At the hybrid DFT (HSE06) level, KNaHgTe₂ (space group I4̄m2, No. 119) shows a calculated band gap of 0.9 eV. At the hybrid DFT (HSE06) level, CsNa₂Sn₂Cl₇ (space group Imm2, No. 44) shows a calculated band gap of 2.3 eV. At the hybrid DFT (HSE06) level, NaZr₂AsTe₂ (space group R3̄m, No. 166) shows a calculated band gap of 0.0 eV. According to r²SCAN+rVV10, Tl₂CeNdS₄ (space group P2/m, No. 10) (remark: 4f levels left out) has a calculated band gap of 0.9 eV. According to hybrid DFT (HSE06), NdZnSbO (space group P4/nmm) (remark: 4f levels left out) has a calculated band gap of 0.8 eV. According to hybrid DFT (HSE06), Li₂YPuTe₄ (space group P2/m, No. 10) has a calculated band gap of 1.5 eV. At the DFT (r2SCAN) level, Sr₂Ni₄InSb₃ (space group P4̄m2, No. 115) shows a calculated band gap of 0.0 eV. According to DFT (r2SCAN), VPd₆Tl (space group P4/mmm, No. 123) has a calculated band gap of 0.0 eV.